First-principles data

Crystal, Case, Method, Remark, Result
(0001)-oriented wurtzite ZnO with a hydroxyl-terminated surface carrying 5.6 bridged OH groups/nm², "reaction C6H6N* + H* → aniline at a full inhibitor layer of aniline (bound by aniline + OH* → C6H6N* + H2O; 4.9 per nm²), slab cell with a surface area of 1.44 nm²", r2SCAN+rVV10, this method missed its lab check on layers' densities and losses; the polar slab has an unscreened field, largest barrier from a minimum on the path itself 1.97 eV; desorption energy of the gaseous product 0.91 eV
"hydroxylated rutile SnO2(110) surface, terminal OH density 4.7 nm⁻² and bridging OH density 4.7 nm⁻²", "reaction O-H* + MoOCl4 → O-MoOCl3* + HCl, slab cell with a surface area of 1.29 nm²", r2SCAN+rVV10, this method missed its lab check on barriers; a higher saddle may lie on the way; a lower path may exist; other bonds change too; sensitive to the slab's thickness; the products lie above the transition state; the saddle covers only an earlier part of the step; the saddle covers only part of the step; the saddle may be that of another motion, largest barrier from a minimum on the path itself 0.27 eV
"AlN(0001), with NH2 on three in four of the top Al atoms and NH3 on the rest, carrying the product of N-H* + Ru(cymene)(chd) → N-Ru(cymene)(chd·H)*", "reaction Ru(cymene)(chd·H)* + H2 → Ru(chd·H)(H2)* + cymene (with the co-reactant's H-H bond parted), slab cell with a surface area of 1.00 nm²", r2SCAN+rVV10, not checked against measurements; a lower path may exist; a structure isn't fully relaxed; crowded by its periodic images; the ligand could probably leave far faster unaided; the polar slab has an unscreened field; the precursor's own reaction is doubtful; the reference surface relaxed to a lower form, largest barrier from a minimum on the path itself 0.12 eV